DFT results

## reaction RuO(CH3)F3* + H* → RuOF3* + CH4* on the Ru(0001) surface
optB88-vdW//rev-vdW-DF2 results
remark: the same calculation in rev-vdW-DF2 missed its lab check; a much lower path may exist; the saddle is mainly another motion than the bond's breaking
E_act vs. separately adsorbed reactants: 1.09 eV

## the reaction N(CH3)2* + O* → CH3NCH2* + OH* on Mo(110)
optB88-vdW//rev-vdW-DF2 results
remark: the same calculation in rev-vdW-DF2 missed its lab check; a lower path, on which other bonds change too, may exist
E_act vs. separately adsorbed reactants: 1.43 eV